Zn2GeSe4 [I-4]
functional: DFT-r2SCAN
density: 5.15 g/cm³
energy above competing phases: 16 meV/atom
cohesive energy: 3.02 eV/atom

Mg3Rh2Cd3 [P-62m]
functional: DFT-r2SCAN
density: 7.05 g/cm³
energy above competing phases: 22 meV/atom
cohesive energy: 2.70 eV/atom
states at Fermi level: 0.39 per eV per atom

ThTe [Pm-3m]
functional: r2SCAN+rVV10
density: 10.50 g/cm³
energy above competing phases: -93 meV/atom
cohesive energy: 5.71 eV/atom
states at Fermi level: 0.42 per eV per atom
experimental value: density 10.63 g/cm³ (CsCl type, X-ray density)

Zr2Ta3Ga2Ge2 [P21/c]
functional: DFT-r2SCAN
density: 10.66 g/cm³
cohesive energy: 6.05 eV/atom
states at Fermi level: 0.371 per eV per atom

Ta12Al8C3S [R32], no spin
functional: DFT-r2SCAN
density: 11.21 g/cm³
cohesive energy: 6.75 eV/atom
states at Fermi level: 0.415 per eV per atom

K2PuO4 [I4/mmm]
functional: DFT-r2SCAN
density: 5.30 g/cm³
energy above competing phases: -35 meV/atom
cohesive energy: 4.80 eV/atom

Bi2AsS2 [C2/m]
functional: r2SCAN+D4
density: 7.14 g/cm³
energy above competing phases: 15 meV/atom

Zr3TiN [C2/m]
functional: DFT-PBEsol
density: 6.31 g/cm³
energy above competing phases: 70 meV/atom
states at Fermi level: 1.07 per eV per atom

Rb3InO3 [P2_1/c]
functional: DFT-r2SCAN
density: 4.47 g/cm³
energy above competing phases: -9 meV/atom
cohesive energy: 3.41 eV/atom

BaCuTe2 [P4/nmm]
functional: r2SCANh
density: 6.10 g/cm³
energy above competing phases: 31 meV/atom

CdCN2 [I-42d]
functional: DFT-r2SCAN
density: 3.79 g/cm³
energy above competing phases: 59 meV/atom
cohesive energy: 4.53 eV/atom

Nb7P4 [C2/m]
functional: DFT-r2SCAN
density: 7.41 g/cm³
energy above competing phases: -3 meV/atom
cohesive energy: 6.30 eV/atom
states at Fermi level: 0.53 per eV per atom